Q: What does DFT-PBE give for the (010) facet of gamma-alane (thickness t = 11.0 Å)?
A: The VBM depth below vacuum is 6.27 eV.

Q: What does DFT-PBE give for the (0001) facet of Sr3GaN3 (P63/m, #176) (thickness t = 8.1 Å)?
A: The VBM depth below vacuum is 3.39 eV.

Q: What does optB88-vdW give for a sheet of SnBiSbTe4 (R3m) (1 layer) (remark: doubtful)?
A: The VBM depth below vacuum is 5.24 eV.

Q: What does DFT-PBE give for the (11-20) surface of Pb3SSeTe (P3m1) (8.9 Å film)?
A: The VBM depth below vacuum is 4.77 eV.